PBEsol run on MgGa2S2Se2 (P1) finished: transverse sound velocity vt of the polycrystalline aggregate = 2.267 km s⁻¹, Debye temperature from elastic constants = 262.8 K
PBEsol run on MnCo2Pt9 (P4/mmm) finished: transverse sound velocity vt of the polycrystalline aggregate = 2.375 km s⁻¹, Debye temperature from elastic constants = 326.8 K
PET-OMAD-S+D3(BJ) (machine-learned potential) run on MgBeSnPbP4 (Ama2) finished: transverse sound velocity vt of the polycrystalline aggregate = 2.419 km s⁻¹, Debye temperature from elastic constants = 288.6 K
vdW-DF2 run on Al2SSeTe (Cm) finished: transverse sound velocity vt of the polycrystalline aggregate = 2.284 km s⁻¹, Debye temperature from elastic constants = 246.2 K
MACE-MPA-0 (machine-learned potential) run on ordered Sr2AsCl0.5Br0.5 (P1) finished: transverse sound velocity vt of the polycrystalline aggregate = 2.033 km s⁻¹, Debye temperature from elastic constants = 209.7 K
r2SCAN run on wolframite indium orthotantalate finished: transverse sound velocity vt of the polycrystalline aggregate = 3.051 km s⁻¹, Debye temperature from elastic constants = 442.6 K
PBEsol run on Fe5BGe2 (I4/mcm) finished: transverse sound velocity vt of the polycrystalline aggregate = 3.163 km s⁻¹, Debye temperature from elastic constants = 474.9 K
PET-OMat-S (machine-learned potential) run on V3MnGa2C2 (P-3m1), P-3m1 order with 17% unlike pairs finished: transverse sound velocity vt of the polycrystalline aggregate = 4.096 km s⁻¹, Debye temperature from elastic constants = 592.9 K
PET-OMAD-S (machine-learned potential) run on Hf3TiP4 (P-3m1) finished: transverse sound velocity vt of the polycrystalline aggregate = 3.008 km s⁻¹, Debye temperature from elastic constants = 388.3 K
PET-OMat-S (machine-learned potential) run on La3Rh2ZnGa2 (Ima2) finished: transverse sound velocity vt of the polycrystalline aggregate = 1.301 km s⁻¹, Debye temperature from elastic constants = 152.9 K
PBEsol run on KCaClBr2 (Cmcm) finished: transverse sound velocity vt of the polycrystalline aggregate = 1.904 km s⁻¹, Debye temperature from elastic constants = 204.1 K
r2SCAN run on Al5GaNP3As2 (Pm) finished: transverse sound velocity vt of the polycrystalline aggregate = 3.987 km s⁻¹, Debye temperature from elastic constants = 492.3 K
r2SCAN run on IrPt4Ni3 (I4/mmm) finished: transverse sound velocity vt of the polycrystalline aggregate = 2.488 km s⁻¹, Debye temperature from elastic constants = 347.7 K
PBEsol run on W2IrPt (Pmmm) finished: transverse sound velocity vt of the polycrystalline aggregate = 3.019 km s⁻¹, Debye temperature from elastic constants = 406.1 K
PBEsol run on AuSnSb (P3m1) finished: transverse sound velocity vt of the polycrystalline aggregate = 1.276 km s⁻¹, Debye temperature from elastic constants = 147.8 K
r2SCAN run on Co4CuIn3 (P4/mmm) finished: transverse sound velocity vt of the polycrystalline aggregate = 2.447 km s⁻¹, Debye temperature from elastic constants = 335.3 K